{"compound": "O vacancy near the SiO₂/strained-Si₀.₇₅Ge₀.₂₅(001) interface, strain set by Si", "system": "0.9 Å into the Si0.75Ge0.25 from interface 1, total charge +1, reaction: Si-H-Si → Si-Si + H on a nearby anion", "method": "DFT-r2SCAN", "remark": "one path at one site in one model; not checked against measurements", "activation energy of the forward reaction [eV]": 1.80, "Ea,rev [eV]": 0.93, "ΔE_rxn [eV]": 0.86}